Sn2Si9C in No. 156, V_Si^{0} (site 1 of 9), supercell of 36 atoms by DFT-r2SCAN (remark: doubtful: a label or description may not fit the structure that was computed) => mean outward NN displacement Δr around the defect -0.589 Å, maximum host-atom displacement 2.254 Å
Hf-Zr-Ag compound HfZrAg in No. 107, Ti_Zr, 1 out of 9 by DFT-r2SCAN => substitutional energy 0.30 eV